Simulation summary

[r2SCAN+rVV10] CuMg3SbF5 (Pmn2_1): heat of formation = -2.89 eV per atom
[DFT (r2SCAN)] cubic NbC: heat of formation = -0.64 eV per atom; vs experiment: formation enthalpy = -140.6 kJ/mol (fcc, 298 K)